Computed values

r²SCAN+rVV10 gives a (110)-oriented surface of ordered PbS₀.₂₅Se₀.₅Te₀.₂₅ in P4/mmm, No. 123 (film thickness 12.3 Å) a conduction band minimum below the vacuum level of 3.4 eV.
r²SCAN+rVV10 predicts that a (001)-oriented surface of Pb₂PdCl₆ in P2₁/c, No. 14 (film thickness 16.1 Å) has a conduction band minimum below the vacuum level of 4.8 eV.
GAM predicts that the (101) surface of Rb2ZrCl4Br2 in I4/m (17.9 Å film) has a conduction band minimum below the vacuum level of 3.4 eV.
PBEsol+U gives a sheet of LiInI4O12 a conduction band minimum below the vacuum level of 3.8 eV.
r2SCAN predicts that a (010)-oriented surface of ZnGePAs in Cc, No. 9 (film thickness 15.7 Å) has a conduction band minimum below the vacuum level of 4.6 eV.
HSEsol gives a (100)-oriented surface of KLiZnTe₂ in I4̄m2, No. 119 (film thickness 17.3 Å) a conduction band minimum below the vacuum level of 2.9 eV.
vdW-DF-cx predicts that the (100) surface of HfVO4 in C2/m (6.0 Å film) has a conduction band minimum below the vacuum level of 4.3 eV.
HSE03 predicts that a (001)-oriented surface of AlSiP₃ in Pnma, No. 62 (film thickness 6.1 Å) has a conduction band minimum below the vacuum level of 3.8 eV.